DFT results

- ZnPdScMg (space group Imm2, no. 44): SevenNet-0 (machine-learned potential) mixing enthalpy with respect to Fm-3m Sc₂PdZn and Fm-3m Mg₂PdZn -50.91 meV atom⁻¹